DFT results

Task: estimate the RPBE result for the (0001) facet of trigonal Hf₄Cd₃PbN₂ [P3̄m1, no. 164] (slab: large) (remark: relaxed again to a volume 11% larger than its try's).
Answer: O adsorption energy (RPBE) 0.94 eV

Q: What does RPBE give for the (110) facet of tetragonal CsRh₃O₆ [P4̄, no. 81]?
A: The O adsorption energy (RPBE) is 1.95 eV.

Q: What does RPBE give for the (0001) facet of rhombohedral Pt₃Hg₂Bi₂ [R3̄m, no. 166] (remark: relaxed again to a volume 8% larger than its try's)?
A: The O adsorption energy (RPBE) is 1.92 eV, the energy of adsorption of OOH (GGA-RPBE) is 3.84 eV and the relative adsorption energy Ead(O) − Ead(OOH) at the RPBE level is -1.91 eV.

Q: What does RPBE give for MgNi8Zn10Ga2Ge3 [Cm] (remark: +0.18 eV on another face)?
A: The O adsorption energy (RPBE) is -0.45 eV.

Q: What does RPBE give for the (010) facet of triclinic NaNi₁₇CuIn₃₆Sn₅ [P1, no. 1] (remark: relaxed again to a volume 10% larger than its try's)?
A: The O adsorption energy (RPBE) is 0.36 eV, the energy of adsorption of CO (GGA-RPBE) is -1.34 eV and the relative adsorption energy Ead(O) − Ead(CO) at the RPBE level is 1.70 eV.

Task: estimate the RPBE result for the (001) facet of tetragonal MnRh₂ZnSb [P4/nmm, no. 129] (remark: relaxed again to a volume 9% larger than its try's).
Answer: O adsorption energy (RPBE) 0.91 eV, energy of adsorption of CO (GGA-RPBE) -0.72 eV and relative adsorption energy Ead(O) − Ead(CO) at the RPBE level 1.63 eV

Q: What does RPBE give for the (010) facet of orthorhombic Ni₅GeSb [Cmcm, no. 63]?
A: The O adsorption energy (RPBE) is 2.03 eV, the energy of adsorption of OH (GGA-RPBE) is 1.14 eV and the relative adsorption energy Ead(O) − Ead(OH) at the RPBE level is 0.88 eV.

Q: What does RPBE give for monoclinic RhPtAs₄ [P2₁/c, no. 14] (slab: large)?
A: The O adsorption energy (RPBE) is 1.34 eV, the energy of adsorption of OH (GGA-RPBE) is -0.01 eV and the relative adsorption energy Ead(O) − Ead(OH) at the RPBE level is 1.35 eV.

Task: estimate the RPBE result for the (101) facet of tetragonal AgZn₂InS₄ [I4̄2m, no. 121].
Answer: O adsorption energy (RPBE) 2.06 eV

Task: estimate the RPBE result for the (112̄0) facet of rhombohedral BaIr₂O₆ [R3, no. 146].
Answer: O adsorption energy (RPBE) 1.21 eV, Cl adsorption energy (RPBE) -0.31 eV and DFT-RPBE ΔΔE_ads(O − Cl) 1.52 eV

Q: What does RPBE give for the (102) surface of famatinite Cu3SbS4 [I-42m]?
A: The O adsorption energy (RPBE) is 1.84 eV, the energy of adsorption of OOH (GGA-RPBE) is 4.12 eV and the relative adsorption energy Ead(O) − Ead(OOH) at the RPBE level is -2.28 eV.

Task: estimate the RPBE result for the (100) facet of monoclinic NaLiRh₅CuAu₄In₂₀ [Cm, no. 8].
Answer: O adsorption energy (RPBE) 0.40 eV, energy of adsorption of CO (GGA-RPBE) -1.23 eV and relative adsorption energy Ead(O) − Ead(CO) at the RPBE level 1.63 eV

Q: What does RPBE give for the (001) facet of orthorhombic YAu₃ [Pmmn, no. 59]?
A: The O adsorption energy (RPBE) is 0.73 eV, the energy of adsorption of CO (GGA-RPBE) is -0.45 eV and the relative adsorption energy Ead(O) − Ead(CO) at the RPBE level is 1.18 eV.

Task: estimate the RPBE result for the (001) facet of monoclinic Fe₄Ni₁₅Ge [Cm, no. 8].
Answer: O adsorption energy (RPBE) 0.33 eV, energy of adsorption of CO (GGA-RPBE) -1.07 eV and relative adsorption energy Ead(O) − Ead(CO) at the RPBE level 1.40 eV

Task: estimate the RPBE result for the (115) facet of tetragonal Pd₅AgAu₃In [P4/mmm, no. 123].
Answer: O adsorption energy (RPBE) 1.68 eV, energy of adsorption of OH (GGA-RPBE) 0.76 eV and relative adsorption energy Ead(O) − Ead(OH) at the RPBE level 0.92 eV

Task: estimate the RPBE result for the (100) surface of EuNi2As2 [P4/nmm].
Answer: O adsorption energy (RPBE) -0.52 eV, energy of adsorption of CO (GGA-RPBE) -1.31 eV and relative adsorption energy Ead(O) − Ead(CO) at the RPBE level 0.80 eV